1. RuTcHf2 [Fm-3m]: r²SCAN magnetic moment 0.00 μB/atom
2. Co4LaBaAs4 [P4/mmm]: r²SCAN density 7.24 g/cm³, energy above competing phases 36 meV/atom, cohesive energy 4.32 eV/atom, states at Fermi level 0.55 per eV per atom
3. cubic perovskite SrTaO3 [Pm-3m], interstitial Kr: r²SCAN binding energy of one added Kr atom -7.57 eV, volume that one added Kr atom takes up 16.7 Å³, change of the cell's net moment with one Kr atom added 0.00 μB
4. NiSn7Ge16O48 [C2]: r²SCAN density 4.98 g/cm³, energy above competing phases 99 meV/atom, cohesive energy 4.83 eV/atom
5. Ga2GeS [I-42d]: HSE06+D3 formation energy -0.36 eV/atom
6. InNaSi2O6 [C2/c], neutral O monovacancy (V_O), in the oxygen-rich limit: r²SCAN formation energy 5.24 eV
7. Sc3C4 [P4/mnc], Cl interstitial defect (Cl_i): r²SCAN change of the cell's net moment with one Cl atom added 0.00 μB
8. Ir2CaB2(111) surface [Fddd]: r²SCAN work function 3.47 eV
9. In2CuKSe4(001) surface [Cmcm]: r2SCAN+rVV10 (remark: perhaps lowered by a distortion) surface energy 0.45 J/m2
10. Al2SnO5 [Cmcm]: r2SCAN+rVV10 magnetic moment 0.00 μB/atom
11. Au3La(10-10) surface [P63/mmc]: r²SCAN adsorption energy of H by r2SCAN -0.123 eV, adsorption energy of CO by r2SCAN -0.58 eV, adsorption energy of H less that of CO by r2SCAN 0.46 eV
12. Ti2CS [P63/mmc]: r²SCAN bulk modulus 189 GPa [experimental value: bulk modulus = 145 GPa (sound velocities)]
13. Ga9Ni2Y3(123) surface [Immm]: r²SCAN (remark: on (123), next to Ga, Ni and Y) energy of H2's fragments side by side in r2SCAN -0.79 eV
14. zircon-type ScAsO4 [I41/amd], (100) surface: G0W0@r2SCAN, with the vacuum from r2SCAN electron affinity by G0W0 at the most stable face 2.90 eV, ionisation energy by G0W0 at the most stable face 9.78 eV
15. W7TiS16 [P-6m2]: HSE06+D3 density 7.61 g/cm³, energy above competing phases 56 meV/atom
16. RhMg2Si2(31-1) surface [C2/m]: r²SCAN work function 4.12 eV